First-principles data

reaction Ru(CH2CHCHCH2)(PhEt)* → Ru(CH2CHCCH2)(PhEt)* + H* on Ru(10-15) precovered with 5.9 NH per nm², 1.69 nm² cell, PhEt: ethylbenzene
functional: optB88-vdW//rev-vdW-DF2
remark: the same calculation in rev-vdW-DF2 missed its lab check on clean surfaces' barriers; the layer rearranges into a higher form than its reference, and a lower one may exist; the search may have missed a lower arrangement of the layer; it binds differently on the clean surface
change in apparent activation energy relative to the clean surface, both measured from the gas phase: 2.47 eV